First-principles data

With rev-vdW-DF2, we obtain for the band of the rock of CH3 bonded to Si (the highest in wavenumber of 3 such; 3 modes per cell) at the reacting site before the step O-SiMe3* + GaMe3 → O-GaMe2* + SiMe4 (earlier: SiMe3(NMe2) binds at O-H and loses NMe2 as HNMe2) on SiO2(101) (α-cristobalite, 4.9 single silanols/nm²) (A_cell = 1.6 nm²) (remark: such values missed their lab check in r2SCAN+rVV10) an intensity-weighted average harmonic wavenumber of 839 cm^-1. With DFT (PBEsol), we obtain for the band of the antisymmetric N-H stretch of weakly hydrogen-bonded NH2 bonded to Hf and Si (one mode per cell) at the reacting site after the step N-H* + HfCl4 → N-HfCl3* + HCl on amorphous Si3N4 with 4.3 NH2 and 4.3 NH per nm² (1.2 nm² cell) (remark: such values missed their lab check in r2SCAN+rVV10; one small patch, and a learned potential made the glass; the product may have lower forms) a harmonic wavenumber of 3443 cm^-1. Calculations on the band of the symmetric Ru-O stretch of O bonded to three Ru and Ti (the lower in wavenumber of 2 such; one mode per cell) at the reacting site after the step TiCl4 → TiCl3* + Cl* on Ru(0001), with a quarter layer of O in hcp hollows (2×2) (A_cell = 1.0 nm²) with DFT (PBEsol) (remark: such values missed their lab check in r2SCAN+rVV10; the product may have lower forms) yield a harmonic wavenumber of 355 cm^-1.